When the aqueous cleavage of the Si-Si bond of SiF-Si at a corner of a ten-atom cage cut from silicon and capped with H, as on a (111) face (a cluster model of silicon) by F⁻ (3 further explicit waters, etchant at 1 mol/L, an alternative to the lowest path found, associative path) is calculated with LC-ωPBE-D3(BJ)/SMD//B3LYP-D4 (remark: this method missed its lab check), the Gibbs energy barrier at 25 °C (largest rise from the reactants or any minimum reached first) is 106.4 kJ/mol.
When the gas-phase reaction Hf(NHMe)4 → HfH(NHMe)3 + HN=CH2 is calculated with transition-state theory on r2SCAN-D4//PBE0-D3(BJ) (remark: not checked against measurements; the saddle lies below the separated products), the log10 of the high-pressure rate constant in s⁻¹ (200 °C) is -6.6, the log10 of the high-pressure rate constant in s⁻¹ (300 °C) is -3.3 and the log10 of the high-pressure rate constant in s⁻¹ (400 °C) is -0.9.
When gaseous FeBr2(CO)4⁺ (doublet, cation of: dibromotetracarbonyliron) is calculated with B2GP-PLYP-D3(BJ)//ωB97X-D3(BJ), the electronic energy of the quartet relative to the doublet is 0.83 eV.
We ran transition-state theory on r2SCAN+rVV10 on the reaction Cl* + H* → HCl (ligand's removal by adsorbed hydrogen; following HCl → Cl* + H*) on clean Ru(0001) (lateral cell area of 1.01 nm²) (remark: not checked against measurements; the products lie above the transition state) and found that its log10 of the rate constant of crossing the barrier in s⁻¹ (100 °C) is -14.8, its log10 of the rate constant of crossing the barrier in s⁻¹ (200 °C) is -8.6, its log10 of the rate constant of crossing the barrier in s⁻¹ (300 °C) is -4.5 and its log10 of the rate constant of crossing the barrier in s⁻¹ (400 °C) is -1.6.
We ran r2SCAN+rVV10 on one Pb atom on free-standing monolayer h-BN with a single B vacancy whose 3 rim atoms are replaced by O (at the transition state for crossing the sheet) and found that its distance from the sheet's mid-plane is 0.19 Å, its Bader charge of Pb is 0.87 e, its Hirshfeld moment of Pb is 0.43 μB, its net spin moment is 0 μB, its shortest Pb-N distance is 2.26 Å and its shortest Pb-O distance is 2.41 Å.
When a free-standing rutile (P42/mnm) GeO$_2$(101) slab with 2 cation layers (adsorbate-free) is calculated with r2SCAN+rVV10 (remark: not checked against measurements; the film left that phase as it relaxed, and what it became depends on the search), the excess energy per surface area (mean of both faces, relative to the crystal) is 1.447 J/m², the energy relative to the bulk rutile (P42/mnm) phase is 1045.7 meV per cation and the magnitude of the difference between its faces' vacuum levels is 0.00 eV.
When an O atom (bonded to 3 Ga; 3.17 Å from the defect) at interstitial H (charge -1; as a hydroxyl; nearest metals Ga at 2.4 Å, Ga at 2.7 Å, Ga at 3.6 Å, Ga at 3.7 Å and Ga at 3.7 Å) in amorphous Ga$_2$O$_3$ is calculated with r2SCAN meta-GGA (remark: such values missed their lab check; a learned potential made the glass; metals trap two of the electrons, and in HSE06 such forms are almost never as stable as charge +1), the quadrupole coupling C_Q of ¹⁷O is 5.38 MHz and the field-gradient asymmetry η is 0.68.
When gaseous RhF2⁻ (triplet, anion of: rhodium difluoride) is calculated with ωB97X-D3(BJ), the harmonic wavenumber (mode 1 of 4 in ascending order) is 133 cm-1, the harmonic wavenumber (mode 2 of 4 in ascending order) is 135 cm-1, the harmonic wavenumber (mode 3 of 4 in ascending order) is 430 cm-1 and the harmonic wavenumber (mode 4 of 4 in ascending order) is 543 cm-1.
When the H$_{\mathrm{i}}$-Sn$_{\mathrm{Si}}$ associate in diamond cubic silicon (space group Fd$\bar{3}$m, no. 227) (total spin moment of 1 μB in the 0 charge state and 0 μB in the -1 charge state) is calculated with HSE06 hybrid DFT (remark: one charge is never the lowest (negative U); such energies were too low in their lab check), the vertical emission energy if radiative (electron capture at charge 0) is 0.44 eV, the vertical photoionization energy (electron release from charge -1) is 0.66 eV, the vertical emission energy if radiative (hole capture at charge -1) is 0.48 eV and the vertical photoionization energy (hole release from charge 0) is 0.70 eV.
When the reaction Ta(NH)I2* + H* → Ta(NH)I* + HI* on N-terminated ε-TaN(10-11) is calculated with r2SCAN+rVV10//rev-vdW-DF2 (remark: the same calculation in rev-vdW-DF2 missed its lab check; no saddle, and the path may rise further), the energy of the proposed path's top above the separately adsorbed reactants is 2.97 eV.
When the second transition state in the aqueous cleavage of the Si-Si bond of SiF-Si across the dimer of a nine-atom cage cut from Si(100) and capped with H (a cluster model of silicon) by OH⁻ (3 further explicit waters, etchant at 1 mol/L, associative path; at this point: Si-Si breaks) is calculated with B3LYP-D4/C-PCM, the Si-Si distance (bond to the leaving group) is 3.190 Å and the magnitude of the imaginary frequency is 49 cm-1.
When polar orthorhombic ZrO$_2$ (space group 29) with cation-site Er at 12.5% and compensating O vacancies on 3.12% of the O sublattice (zero stress, single Zr$_{28}$Er$_4$O$_{62}$ SQS, single domain, axis 1 ∥ long axis, axis 3 ∥ P (fluorite reference)) is calculated with HSE06 hybrid DFT (remark: not checked against measurements; a more distorted form of the stress-free polar phase is lower), the elastic constant C44 is 73 GPa, the elastic constant C55 is 65 GPa and the elastic constant C66 is 98 GPa.
We ran HSE06 on r2SCAN geometries on a Ga atom (bonded to 4 O; 2.84 Å from the defect) at interstitial H (charge -1; as a hydroxyl; nearest metals Ga at 2.3 Å, Zn at 2.3 Å, In at 2.6 Å, Ga at 2.8 Å and Ga at 3.0 Å) in amorphous In-Ga-Zn oxide (In:Ga:Zn = 1:2:1) (remark: such values missed their lab check; a learned potential made the glass; it may ionize in a larger cell; metals trap two of the electrons, and in HSE06 such forms are almost never as stable as charge +1) and found that its quadrupole coupling C_Q of ⁷¹Ga is -18.9 MHz.
We ran transition-state theory on HSE06-D3(BJ)//r2SCAN+rVV10 with a CCSD(T) cluster correction on the etch step (*O)3SiH + HF(g) + H2O(g) → (*O)3SiF + H2(g) + H2O(g) (HF replacing H, with H2O as the proton's relay) on α-cristobalite SiO2(101) with 4.9 single silanols per nm² (1.63 nm² cell) (remark: r2SCAN+rVV10 missed its lab check on barriers) and found that its log10 of the rate constant of crossing the barrier in s⁻¹ (from the adsorbed state, 25 °C) is -14.5, its log10 of the rate constant of crossing the barrier in s⁻¹ (from the adsorbed state, 250 °C) is -3.4 and its log10 of the rate constant of crossing the barrier in s⁻¹ (from the adsorbed state, 600 °C) is 2.4.
When gaseous CFCl3 (name: trichlorofluoromethane) is calculated with ωB97X-D3(BJ), the C-F distance is 1.342 Å, the C-Cl distance (center to ligand) is 1.758 Å, the Cl-C-Cl angle is 110 degrees, the smallest Cl-C-F angle is 108 degrees and the largest Cl-C-F angle is 109 degrees.
When the point defect Pd$_{\mathrm{Ta}}$ in tantalum (space group Im$\bar{3}$m, no. 229) is calculated with r2SCAN meta-GGA, the relaxation volume (216-site supercell) is -4.1 Å³, the distance from the defect atom to the nearest Ta atom is 2.87 Å and the Bader charge of the Pd defect atom is -1.33 e.
We ran r2SCAN+rVV10 on wurtzite AlN with Ca on 4.17% of the cation sites and Sn on 4.17% of the cation sites (stress-free, one quasi-random Al44Ca2Sn2N48 cell) and found that its static permittivity perpendicular to c (at fixed strain) is 8.12 and its static permittivity along c (at fixed strain) is 9.72.
We ran ωB97M-V/SMD//B3LYP-D4 on the aqueous cleavage of the Si-H bond of SiH(SiH3)2-H (a cluster model of silicon) by HF with acetic acid (3 additional explicit water molecules, 1 M preassociated etchant, associative pathway) (remark: this method missed its lab check) and found that its electronic energy of the reactant complex relative to the separated reactants is -21.6 kJ/mol, its electronic energy of the first transition state relative to the separated reactants (Si-F forms and 3 H transfers) is 28.6 kJ/mol, its electronic energy of the intermediate relative to the separated reactants (adduct) is 24.1 kJ/mol, its electronic energy of the second transition state relative to the separated reactants (Si-H breaks and 2 H transfers) is 36.2 kJ/mol and its electronic energy of the product complex relative to the separated reactants is -67.8 kJ/mol.
We ran rev-vdW-DF2//r2SCAN+rVV10 on the etch step (*N)2(*NH)TiF + HF(g) + H2O(g) → (*N)2TiF2···*NH2 + H2O(g) (HF adding across the Ti-N back bond (to *NH), with H2O as the proton's relay; Ti in place of the reacting Si atom) on NH$_2$/NH-terminated β-Si$_3$N$_4$(0001) (6.0 NH$_2$/nm², 6.0 NH/nm²) (1.50 nm² slab model) (remark: not checked against measurements) and found that its co-adsorption energy of both molecules before reaction (negative if bound) is -1.22 eV, its reaction energy (from the separated reactants to the separated products) is -0.88 eV, its reaction energy (from the separated reactants to the adsorbed products, before desorption) is -1.14 eV and its desorption energy of the gaseous product is 0.26 eV.
When atomic H adsorbed on Rh(111) precovered with 6.0 NH per nm² (1.01 nm² cell) is calculated with optB88-vdW//rev-vdW-DF2 (remark: the same calculation in rev-vdW-DF2 missed its lab check on clean surfaces), the formation energy (against H2(g)) is -0.34 eV and the change in adsorption energy from the clean surface (positive if weaker) is 0.12 eV.
We ran RPBE//rev-vdW-DF2 on the reaction CH2* → CH* + H* on W(110) (remark: not checked against measurements) and found that its reaction energy (each species adsorbed separately) is -0.92 eV.
When gaseous ZnFBr (name: bromofluorozinc) is calculated with r2SCAN-D4//ωB97X-D3(BJ) (remark: not checked against measurements), the adiabatic ionization energy is 11.10 eV, the vertical electron affinity is 0.44 eV, the adiabatic electron affinity is 1.18 eV and the anion vertical detachment energy is 2.41 eV.
We ran HISS on Se on O's site in monoclinic HfO2 (space group P21/c) (on the O site with 3 Hf neighbours at a mean 2.08 Å, net spin 1 μB at charge +3 and 0 μB at charge +2) (remark: it has rearranged away from the named sites; one charge is never the lowest (negative U); the host also self-traps holes; such barriers missed their lab check, and real ones can be far lower) and found that its classical capture barrier from the configuration-coordinate curves (hole capture at charge +2) is 0.05 eV and its Marcus capture barrier (hole capture at charge +2) is 0.04 eV.
When one copper atom incorporated on the iridium sublattice of IrSi at 0.6 Å below the silicon-terminated (011) face (axis convention b < a < c) is calculated with BEEF-vdW on rescaled rev-vdW-DF2 geometries (remark: the same calculation in rev-vdW-DF2 missed its lab check on pure metals), the substitution energy (Cu taken from solid Cu, Ir returned to solid Ir) is 0.71 eV and the segregation energy (from the like site 3.5 Å deep, negative if this site is favored) is -0.11 eV.